DFT results

At the r2SCAN+rVV10 level, 1L Al₂S₂Se (α-In₂Se₃ prototype, bottom→top S-Al-Se-Al-S) (in a form with sixfold metals and the middle anion off-centre, on its own relaxed lattice) (remark: not checked against measurements) shows an energy relative to the polar phase of 10.72 meV per 5-atom cell.
According to LDA, 1L Ga₂S₂Se (α-In₂Se₃ prototype, bottom→top S-Ga-Se-Ga-S) (in a form with sixfold metals and the middle anion off-centre, on its own relaxed lattice) (remark: not checked against measurements; the gap closes away from the polar form, so it's sensitive to the k-mesh) has an energy relative to the polar phase of 47.55 meV per 5-atom cell.